First-principles data

| Formula | Symmetry | Method | Result | lab value |
|---|---|---|---|---|
| Cu₃AsTe₄ | I4̄2m | r²SCAN | ρ_calc 6.08 g/cm^3; decomposition energy (negative if stable) 7 meV per atom; cohesive energy Ec 3.02 eV/atom; DOS(EF) 0.29 per eV per atom | - |
| Sm2NiMnO6 | P21/c | r²SCAN+U | B0 186 GPa | - |
| YZr₂O₅Cl | P3̄m1 | r²SCAN+rVV10 | calculated VBM–CBM gap 4.16 eV | - |
| CdBe₃S₄ | P2₁ | r²SCAN+rVV10 | volume per atom 16.5 Å³ per atom | - |
| ordered WSe₀.₅S₁.₅ | P6₃/mmc | r²SCAN+rVV10 | magnetic moment per atom 0.00 μB/atom | - |
| CuBeP | F4̄3m | HSEsol | formation energy -0.20 eV/atom | - |
| Si₂₇As₄(100) surface | I4̄3m | r²SCAN | surface formation energy 1.37 J/m2 | - |
| cotunnite hafnium(IV) oxide | - | r²SCAN | ρ_calc 11.76 g/cm^3; decomposition energy (negative if stable) 116 meV per atom; cohesive energy Ec 7.70 eV/atom | HfO2 (phase not stated): cohesive energy = 7.815 eV per atom (heats of formation); HfO2 (tetragonal, P42/nmc): density = 10 g/cm³ (high-temperature form) |